{"compound": "amorphous SiO2 surface with 4.1 OH groups per square nanometer", "system": "reaction O-H* + O-In(OH)2* → (O)2In(OH)* + H2O (condensation; following O-H* + InMe3 → O-InMe2* + CH4 and then O-InMe2* + H2O → O-InMe(OH)* + CH4 and then O-InMe(OH)* + H2O → O-In(OH)2* + CH4; the grafted In is bonded to one O and one OH of the surface), 1.45 nm² cell", "method": "transition-state theory on HSE06-D3(BJ)//r2SCAN+rVV10", "remark": "not checked against measurements; one patch of a glass that a learned potential made; the products lie above the transition state", "barrier-crossing rate constant at 100 °C expressed as log10(k/s⁻¹)": 11.7, "barrier-crossing rate constant at 200 °C expressed as log10(k/s⁻¹)": 11.9, "barrier-crossing rate constant at 300 °C expressed as log10(k/s⁻¹)": 12.0, "barrier-crossing rate constant at 400 °C expressed as log10(k/s⁻¹)": 12.2}